Computed values

Calculations on orthorhombic Sc5Pd2Ga5(103) surface in Immm, No. 71 with GGA-PBEsol yield a WF of 3.8 eV. Calculations on hexagonal GdCd3(11-20) surface in P63/mmc, No. 194 with r²SCAN yield a WF of 4.0 eV. With r²SCAN, we obtain for orthorhombic La3Pd4Sb4(001) surface in Immm, No. 71 a WF of 3.0 eV. Calculations on cubic ZrNi4Sn(110) surface in F-43m, No. 216 with r²SCAN yield a WF of 4.3 eV. With r²SCAN, we obtain for tetragonal MgNiIn4(114) surface in I4/mcm, No. 140 (non-spin-polarized) a WF of 4.1 eV. Calculations on tetragonal CaCo2Si3(103) surface in I4/mmm, No. 139 (non-spin-polarized) with r²SCAN yield a WF of 4.1 eV. With r²SCAN, we obtain for monoclinic Zr4Cu2In5(100) surface in P2/m, No. 10 a WF of 4.5 eV. Calculations on the (210) surface of TiTaRe2 in Fm-3m with r²SCAN yield a WF of 4.2 eV. With r²SCAN, we obtain for cubic Ca2Ir(331) surface in Fm-3m, No. 225 a WF of 2.8 eV. With r²SCAN, we obtain for AlTi3N2 MAX phase(10-12) surface a WF of 3.5 eV. With GGA-PBEsol, we obtain for B32 LiZn(331) surface a WF of 3.4 eV. With r²SCAN, we obtain for the (031) surface of Gd3Pt in Pnma a WF of 3.4 eV. Calculations on orthorhombic Au3Sb(001) surface in Pmmn, No. 59 with r²SCAN yield a WF of 4.7 eV. With r²SCAN, we obtain for cubic CuAl(211) surface in Pm-3m, No. 221 a WF of 4.6 eV. With r²SCAN, we obtain for tetragonal RuCuAl2(111) surface in P4/mmm, No. 123 a WF of 4.9 eV. With GGA-PBEsol, we obtain for orthorhombic La4Ir(001) surface in Pbcm, No. 57 a WF of 2.8 eV. With r²SCAN, we obtain for orthorhombic Sc2Zn2Al(001) surface in Cmmm, No. 65 a WF of 2.8 eV. With r²SCAN, we obtain for the (011) surface of Li2Mg6Al in Fmmm a WF of 3.4 eV. Calculations on the (112) surface of La3Pd4Al7 in C2/m with r2SCAN+rVV10 yield a WF of 3.7 eV. Calculations on rhombohedral Bi6SbO12(10-10) surface in R-3, No. 148 with r²SCAN yield a WF of 5.3 eV. Calculations on tetragonal ZrNb2Al4(103) surface in I4/mmm, No. 139 with r²SCAN yield a WF of 3.9 eV. With r²SCAN, we obtain for the (102) surface of Cu3AsS4 in I-42m a WF of 5.5 eV. Calculations on rhombohedral Bi2SbSe(11-20) surface in R-3m, No. 166 with r2SCAN+rVV10 yield a WF of 4.1 eV. Calculations on monoclinic Mo4O11(100) surface in P21/c, No. 14 with r²SCAN yield a WF of 6.1 eV.